Computed values

Within r²SCAN molecular dynamics, one impact of a neutral 4 eV Xe atom on bare Pt(111) (incident at 45° from the normal, on a line that passes 1.84 Å from Pt at the top and 1.91 Å from Pt at the top, slab at 0 K, depths below the host's highest atom, negative above it) (remark: one trajectory, not a mean) is found to have a net potential-energy increase ΔEp after 502.7 fs of 0.59 eV.
Within r²SCAN+rVV10, the reaction Hf* + 4 F* + 2 CO(g) → Hf vacancy + HfF4(CO)2(g) at a top Hf atom (originally bonded to 5 F and 1 O) on amorphous HfO2 surface with an F coverage of 6.7 nm⁻² (periodic surface cell, 1.19 nm² in area) (remark: not checked against measurements; one patch of a glass that a learned potential made; the surface is metastable, as it has a lower form) is found to have an overall reaction energy per atom removed of 3.66 eV.
gaseous ZnEt(vinyl) (name: ethyl(vinyl)zinc) was studied in ωB97X-D3(BJ), where its Hirshfeld partial charge on zinc equals 0.48 e, its Hirshfeld partial charge on the ethyl (Et) ligand equals -0.23 e and its Hirshfeld group charge q(CH=CH₂) equals -0.26 e.
The reaction O-H* + MoCl5 → O-MoCl4* + HCl at a full inhibitor layer of ethanol (bound by EtOH + OH* → C2H5O* + H2O; 3.4 per nm²), less one molecule per cell, on amorphous MoO3 with 4.1 OH per nm² (a model of molybdenum's native oxide) (1.46 nm² cell) was studied in r²SCAN+rVV10 (remark: not checked against measurements; one patch of a glass that a learned potential made), where its ΔE, separated reactants → adsorbed products equals -0.94 eV.
a pair of neutral Co and Tc atoms in vacuum (lowest-energy state found, separate α and β spatial orbitals) was studied in scalar-relativistic r²SCAN, where its ⟨S²⟩(R = 0.6 Å) equals 6.03, its ⟨S²⟩(R = 0.7 Å) equals 6.03, its ⟨S²⟩(R = 0.8 Å) equals 6.03, its ⟨S²⟩(R = 0.9 Å) equals 6.09, its ⟨S²⟩(R = 1 Å) equals 2.04 and its ⟨S²⟩(R = 1.1 Å) equals 2.10.
Within r²SCAN+rVV10, an isolated slab with 6 metal-atom layers built from bulk ferroelectric Pca21 Hf0.5Zr0.5O2 in the (001) orientation (polar c axis, alternating Hf and Zr planes, 1×2 supercell, 2 OH⁻ adsorbed on the positive surface and 2 H⁺ on the negative surface per 53 Å² cell) (remark: not checked against measurements; rough) is found to have a triplet energy relative to the singlet of 4.5 eV.
A Zn atom (bonded to 4 O at 1.90 to 2.02 Å) in a-In–Ga–Zn–O with cation ratio In:Ga:Zn = 3:1:2 (quenched sample no. 6, free of defects) was studied in LAK on r²SCAN geometries (remark: such values missed their lab check; a learned potential made the glass), where its ⁶⁷Zn quadrupolar coupling constant C_Q equals -20.2 MHz.
Within r²SCAN + Landauer transport, the Σ13 (320)[001] symmetric tilt grain boundary in CsCl-type RuAl (remark: this method missed its lab check on pure metals' clean boundaries; may depend on the cell's size) is found to have a RA_↑ of 2.18 fΩ m² and a RA of the spin-down channel alone of 2.05 fΩ m².
Within DFT (r2SCAN), an O atom (bonded to 3 Ga; to 1 In and 2 Ga without the defect; 3.14 Å from the defect) at interstitial H (charge -1; as a hydroxyl; nearest metals Ga at 2.4 Å, In at 2.7 Å, In at 2.8 Å, In at 2.8 Å and In at 3.2 Å) in amorphous InGaO_x (In/Ga = 2/1) (remark: such values missed their lab check; a learned potential made the glass; it may ionize in a larger cell; metals trap two of the electrons, and in HSE06 such forms are almost never as stable as charge +1) is found to have a C_Q(¹⁷O) of 5.32 MHz and a ηQ of 0.39.
Within r²SCAN+rVV10, cation-deficient wurtzite AlN with 2.08% of cation sites vacant to compensate Zr on 6.25% of cation sites ((0001) film, +2% biaxial strain, one Al44Zr3N48 SQS, single-domain) (remark: this method missed its lab check) is found to have a d33,eff of a clamped film along the film normal of 9.32 pm/V.
CH3CH(CH3)O ligand loss from Al(CH3CH(CH3)O)Cl* to give AlCl* and CH3CH(CH3)O* on the Al-terminated γ-TiAl(110) surface was studied in r²SCAN+rVV10//rev-vdW-DF2 (remark: this method puts whole depositions too far uphill; the slab's lower magnetic state isn't used), where its reaction energy for separately adsorbed reactants and products equals 0.42 eV.
The reaction SiMe2Cl2 → SiC2H6* + Cl* + Cl* (in which further bonds part too; SiMe2Cl2 = dichlorodimethylsilane) on bare tungsten(110) (1.13 nm² of surface per supercell) was studied in RPBE//r²SCAN+rVV10 (remark: r2SCAN+rVV10 missed its lab check on barriers), where its Ea from the adsorbed state equals 0.55 eV and its apparent barrier (transition state vs. separated reactants) equals 0.95 eV.
an interstitial N2 molecule in a-InGaO with In:Ga = 1:2 (void-adjacent site where it sits as molecular N2 in charge state 0, neither N bonded to a metal, EF at the CBM, relative to N2 gas) was studied in DD-PBE0 (remark: a learned potential made the glass; not checked against measurements; without dispersion; one site in one model), where its E_form, charge state 0 equals 2.45 eV.
Ag5Sr [P6/mmm] was studied in RPBE + Boltzmann transport (remark: the same calculation in r2SCAN missed its lab check), where its electrical resistivity due to phonon scattering at 373 K, current along a equals 14.8 uOhm cm, its ρph along the c axis at 373 K equals 6.21 uOhm cm and its orientationally averaged phonon-limited resistivity at 373 K equals 10.1 uOhm cm.
A C atom (in C6H15O3Si; bonded to 2 H, O and C; one of 2 alike) of reacted Si(OEt)4 (split into C6H15O3Si (on Si) and C2H5O (on Si)) on clean Si(100)-p(2×2) surface with asymmetric dimers (at a coverage of 0.85/nm²) was studied in r²SCAN on r²SCAN+rVV10 geometries (remark: other products may be lower; less sure, as electrons probably drifted into a level that the hole pulls down), where its final-state Bader charge of C, including the core-hole charge equals -0.55 e and its ΔN_Bader of the adsorbate (core-hole state minus ground state, overestimates charge transfer) equals 0.19.
Within HSE06 (partly with r²SCAN force constants) + T-matrix and Boltzmann transport, the point defect P_In in InN (indium(III) nitride) (q = +2, n_def = 1 × 10²⁰ cm⁻³, no scattering by free carriers) (remark: the same calculation in r2SCAN missed its lab check on dopants that give free carriers; the defect's scattering is probably a little low) is found to have an avg. phonon-defect scattering rate (ΔIFC only, f = 0.5 THz) of 0.0042 ns⁻¹, an avg. phonon-defect scattering rate (ΔIFC only, f = 1 THz) of 0.093 ns⁻¹, an avg. phonon-defect scattering rate (ΔIFC only, f = 1.5 THz) of 0.80 ns⁻¹, an avg. phonon-defect scattering rate (ΔIFC only, f = 2 THz) of 4.7 ns⁻¹, an avg. phonon-defect scattering rate (ΔIFC only, f = 3 THz) of 61 ns⁻¹ and an avg. phonon-defect scattering rate (ΔIFC only, f = 4 THz) of 78 ns⁻¹.
An O atom (neighbours Ga at 1.90 Å (which has 3 O), Ga at 1.96 Å (5 O), In at 2.13 Å (5 O); 2.66 Å from the defect) at an O vacancy holding two H (charge +1; as H2; the missing O was bonded to 1 In, 2 Ga and 1 Zn; nearest metals Ga at 2.1 Å, Ga at 2.3 Å, In at 2.4 Å, Zn at 2.8 Å and Ga at 3.4 Å) in a-In–Ga–Zn–O with cation ratio In:Ga:Zn = 2:3:1 was studied in DFT (r2SCAN) (remark: not checked against measurements; a learned potential made the glass; this form is never the stable one in HSE06), where its isotropic ¹⁷O hyperfine constant a_iso equals -52.9 MHz, its principal ¹⁷O HFCC (smallest in magnitude) equals -43.1 MHz, its ¹⁷O HFC tensor principal value of intermediate magnitude equals -43.4 MHz and its ¹⁷O HFC tensor principal value of greatest magnitude equals -72.3 MHz.
the gas-phase dissociative electron attachment e⁻ + Zr(NCO)(OMe)3 → Zr(NCO)(OMe)2 + OCH3⁻ was studied in PBE0-D3(BJ)//ωB97X-D3(BJ) (remark: not checked against measurements), where its 0 K thermochemical limit for the reaction equals 3.35 eV.
Within optB88-vdW//rev-vdW-DF2, H2O adsorbed on the (110) face of molybdenum already covered with 2.3 cyclopentadienyl ligands per square nanometer (slab area 1.75 × 10⁻¹⁴ cm² per cell) (remark: the same calculation in rev-vdW-DF2 missed its lab check on clean surfaces; the clean surface's cell may differ in width) is found to have a change in adsorption energy relative to the clean surface (positive = weaker binding) of 0.06 eV.
Within HSE06 (relaxed in HSE06), the N_O defect in a-In-Zn-O (In/Zn = 1/1) (O site, original bond lengths 1.95 Å (Zn), 2.05 Å (In), 2.11 Å (In)) (remark: a learned potential made the glass; not checked against measurements, and a related check on crystals missed; one site in one model) is found to have an effective electron–electron correlation energy U of -0.43 eV.
Within harmonic transition-state theory on rev-vdW-DF2, the dissociation of adsorbed CH3C(N)CH2O into adsorbed CH3C(CH2)N and O on Cu(111) (remark: this method missed its lab check on barriers) is found to have a log10(kf/s⁻¹) at 200 °C of 0.8, a log10(kf/s⁻¹) at 300 °C of 2.8, a log10(kf/s⁻¹) at 400 °C of 4.3 and a log10 kb (s⁻¹ per site, unit coverages) at 300 °C of 7.6.
gaseous FeMe2 (name: dimethyliron) was studied in binary-encounter-Bethe (BEB) theory on Hartree-Fock orbitals with an ωB97M-V threshold (remark: not checked against measurements; Hartree-Fock's electronic state may differ from DFT's), where its peak total electron-impact ionisation cross-section equals 9.71 Å² and its electron energy at the ionization cross section maximum equals 73 eV.
the aqueous equilibrium [Co(H2O)6]³⁺ + C4H4O6²⁻ ⇌ [Co(C4H4O6)(H2O)4]⁺ + 2 H2O (ligand, in any protonation state: L-tartrate) was studied in r²SCAN-D4/SMD//B3LYP-D4 with no outer waters (remark: the same calculation in ωB97M-V/SMD missed its lab check; the method's mean absolute error on like measurements is 8.8 log units), where its log10 of the complex formation constant at 25 °C equals 29.2.
Within r²SCAN with spin–orbit coupling, ScNiSn [Pnma] (r2SCAN structure, axes b < a < c) is found to have a Sharvin conductance per unit area through the (111) plane of 0.452 ×10¹⁵ S/m².